Simulation summary

[HSE06] tetragonal Al₂CuNiRu₂ [P4mm, tetragonal], neutral vacancy on the aluminum sublattice (V_Al) (14-fold site), 24-atom cell, from the pure elements (remark: doubtful: it includes the strain energy of another functional's geometry): defect formation energy = 4.60 eV